- SnAlZr2 [P21/m], 119Sn Mössbauer resonance: DFT (r2SCAN) Sn isomer shift relative to CaSnO3 or SnO2 1.67 mm/s, quadrupolar splitting for Sn 0.22 mm/s, EFG V_zz (Sn) -2.59 ×10²¹ V/m², η of the EFG at Sn 0.53